bixbyite In2O3 (Ia-3), N_O–Ti_In center, charge 0, C1 symmetry, local vibrational mode: the 2nd highest of 3, mostly of atoms other than the defect's N, in a phonon gap / r²SCAN (remark: its lab check passed, but had no case like this; the structure may be metastable in r2SCAN) / harmonic wavenumber: 277 cm-1 / harmonic LVM frequency (defect nitrogen as ¹⁵N instead of ¹⁴N): 277 cm-1 / harmonic mode wavenumber, ⁴⁶Ti for ⁴⁸Ti on a single Ti atom 1.85 Å away from the defect's N: 278 cm-1
•N≡Ga2Al center near the Si3N4 interface with polar Al0.25Ga0.75N surfaces, 0.9 Å into the Al0.25Ga0.75N from interface 2, the N face, (000-1), of Al0.25Ga0.75N against Si3N4, total charge 0, reaction: N-H + H′2 → N-H′ + HH′ / RPBE (remark: one path at one site in one model; not checked against measurements) / activation barrier in the forward direction: 2.05 eV / backward barrier: 2.05 eV / reaction energy, ΔE: 0.00 eV
a-Al2O3 with OH coverage of 7.2 nm⁻², C atom (in a molecule with no bond to the surface; bonded to 3 C and Ru; one of 3 alike) of intact adsorbed (2,4-dimethylpentadienyl)(ethylcyclopentadienyl)ruthenium, coverage 0.90 per nm² / PBEsol ΔSCF on r2SCAN+rVV10 geometries (remark: its lab check passed, but had no case like this; one small patch, and a learned potential made the glass; the surface is metastable, as it has a lower form) / C 1s core-level binding energy (CLBE, from the surface's pre-adsorption vacuum level, aligned to one measured peak): 289.96 eV
Al(CH3)Cl2 adsorbed on Al-terminated D023-ZrAl3(110) / RPBE//rev-vdW-DF2 (remark: the same calculation in rev-vdW-DF2 missed its lab check) / chemisorption or physisorption energy (negative if bound): -1.11 eV / formation energy relative to Al(s), CH4(g), HCl(g) and H2(g): -2.53 eV
Ru1 Si1 (Pm-3m), Sn diffusing by the vacancy mechanism, starting from Sn on Ru's site and a vacancy of Ru, whose lowest pair has Sn moved to Si's site / PBEsol on r2SCAN geometries (remark: not checked against measurements; may not be converged with the cell's size; the host rearranges differently round the pair and the lone vacancy) / vacancy–solute binding energy, positive for attraction: 0.53 eV
N1 Ta1 (P-6m2), Ir diffusing by the vacancy mechanism, on N's site, paired with a vacancy of N / r²SCAN (remark: this method missed its lab check) / extrinsic diffusion activation energy (fixed vacancy concentration): 2.71 eV
In1 P1, Mo_In, net spin 2 μB at charge +1 and 1 μB at charge 0 / DD-r2SCAN / ΔQ in the one-dimensional configuration coordinate diagram (+1/0): 1.38 amu^½ Å / largest atomic displacement between the +1 and 0 charge states: 0.04 Å
zinc-blende CdS, Bi_S / G₀W₀@r2SCAN + r2SCAN relaxation energies (remark: spin-orbit coupling matters here, and is left out; not converged with the cell's size; not checked against measurements) / acceptor ionization energy (-1/0): 1.77 eV